Calculations on P substituting for Al at the Σ5 (310)[001] symmetric tilt grain boundary in RhAl with the CsCl structure (Al-site substitution, d = 1.3 Å from the GB plane, GB area per solute 0.84 nm²) with DFT (r2SCAN) (remark: not checked against measurements) yield a solute binding energy relative to a substitutional site in bulk RhAl, negative if bound of -1.47 eV.